[HSE06] Ba₃SeO₆ (space group R3̄): electron effective mass = 0.58 electron masses
[r2SCAN] ZnGaAlS₄ (space group I4̄), +2.4% (001) biaxial strain, out-of-plane dimension fixed: electron effective mass = 0.26 electron masses
[PBEsol] BeCdGeO₄ (space group I4̄): electron effective mass = 0.31 electron masses
[r2SCAN] NaSrHfNbO₆ (space group F4̄3m): electron effective mass = 0.52 electron masses
[PBEsol] Al5N3O3 (space group Pmm2): electron effective mass = 0.52 electron masses
[HSE06+D3(BJ)] C₈H₆N₂O₂Se₄ (space group P1̄), pressure: 1.5 GPa (remark: doubtful): electron effective mass = 0.56 electron masses
[PBEsol] H₂CdF₄ (space group C2/m), pressure: 2.5 GPa: electron effective mass = 0.48 electron masses
[r2SCAN+rVV10] C12H28NiP2Se4 (space group P21/c) (remark: doubtful): electron effective mass = 2.44 electron masses
[rev-vdW-DF2] SbNSe (space group P2₁/c), +2% (001) biaxial strain, out-of-plane dimension fixed (remark: doubtful): electron effective mass = 0.73 electron masses
[TASK] Cs₃NbO₈ (space group I4̄2m): electron effective mass = 4.09 electron masses
[WC] ZnTiO₃ (space group I4/mcm): electron effective mass = 0.30 electron masses
[HSE06] SrO2 (space group I4/mmm): electron effective mass = 0.59 electron masses
[HSE06+D3(BJ)] C₁₆H₁₁ClO (space group P1) (remark: doubtful): electron effective mass = 5.55 electron masses
[WC] In₂Ga₂Al₃P₇ (space group R3m) (remark: doubtful): electron effective mass = 0.14 electron masses
[r2SCAN+D3(BJ)] Ga₂Te₂S₃ (space group C2/m): electron effective mass = 0.39 electron masses
[r2SCAN+rVV10] SrBr2 (space group R-3m): electron effective mass = 0.35 electron masses
[GLLB-SC] Mg₂ZnBN₃ (space group P6₃/mmc), -2.25% (0001) biaxial strain, out-of-plane dimension fixed: electron effective mass = 0.27 electron masses
[PBEsol] Ba4Zr3O10 (space group I4/mmm): electron effective mass = 0.51 electron masses
[PBEsol] spinel CdAl₂O₄ (space group Fd3̄m), pressure: 4 GPa: electron effective mass = 0.31 electron masses
[TASK] CsRbMgI₄ (space group Cmmm): electron effective mass = 0.73 electron masses
[LDA] Tl2SeCl4Br2 (space group I4/mmm): electron effective mass = 0.55 electron masses
[PBEsol] wurtzite MgSe (space group P63mc), -1.5% uniaxial strain along [11-20]: electron effective mass = 0.19 electron masses
[PBEsol+D3(BJ)] C₂₂H₁₂S₄ (space group P1̄): electron effective mass = 3.59 electron masses
[PBEsol+D3] Ag2ZnSiS4 (space group Pc), at 3 GPa: electron effective mass = 0.20 electron masses